At the r2SCAN+rVV10 with HSE06 band edges level, a chromium (110) coating on magnesium orthosilicate (100) shows a Schottky barrier Φn of 2.42 eV.